Calculated properties

Q: What does r²SCAN give for CaNpTiO6 in P-31c?
A: The E_form is -3.24 eV atom⁻¹.

Task: estimate the r²SCAN result for Ce2NiB10 in Pbam.
Answer: Re ε_r at 633 nm wavelength 2.3 and imaginary part of the dielectric constant at a wavelength of 633 nm 14

Q: What does r²SCAN give for SrPd2As2 in I4/mmm?
A: The interband contribution to ε_2 at 0.5 eV is 31, the interband contribution to ε_2 at 0.75 eV is 17, the interband contribution to ε_2 at 1 eV is 12, the interband contribution to ε_2 at 1.25 eV is 8.7, the interband contribution to ε_2 at 1.5 eV is 11 and the interband contribution to ε_2 at 2 eV is 12.

Q: What does r²SCAN give for La5YAl6 in Immm?
A: The spectral width of the indefinite-permittivity range is 0.00 eV and the mean ε2 over 800–2500 nm (interband only, no Drude term) is 36.